Task: estimate the r2SCAN+rVV10 result for monoclinic MoSe8Sn2V (space group P2/m, No. 10) (at 6 GPa).
Answer: density of states within about 0.4 eV of the Fermi level 0.500 states/eV per atom

Task: estimate the GGA-PBE result for NaEuZn2 (space group P4/mmm) (at 1.5 GPa).
Answer: density of states within about 0.4 eV of the Fermi level 1.087 states/eV per atom and largest spin moment on one atom 6.562 μB

Q: What does DFT-LDA give for hexagonal HfS8W3 (space group P-6m2, No. 187)?
A: The density of states within about 0.4 eV of the Fermi level is 0.111 states/eV per atom.

Task: estimate the DFT-LDA result for orthorhombic Mo3S8V (space group Imm2, No. 44).
Answer: density of states within about 0.4 eV of the Fermi level 0.244 states/eV per atom

When Fe (fcc, Fm-3m) is measured, the ordered moment is 0.7 μB (for Fe, metastable fcc phase).
Task: estimate the GGA-PBEsol result for cubic Fe (space group P4_132, No. 213).
Answer: density of states within about 0.4 eV of the Fermi level 1.733 states/eV per atom, spin polarisation near the Fermi level 9.75 % and largest spin moment on one atom 2.246 μB

Q: What does PBE+D3(BJ) give for trigonal Mo2Re2SSe7 (space group P3m1, No. 156)?
A: The density of states within about 0.4 eV of the Fermi level is 0.475 states/eV per atom.

Q: What does GGA-PBE give for trigonal MoSe4Te4Zr3 (space group P3m1, No. 156) (in the W3MoSe4Te4 lattice) (remark: doubtful)?
A: The density of states within about 0.4 eV of the Fermi level is 0.587 states/eV per atom.

Task: estimate the GGA-PBE result for Mg2Pt (space group P6222).
Answer: density of states within about 0.4 eV of the Fermi level 0.351 states/eV per atom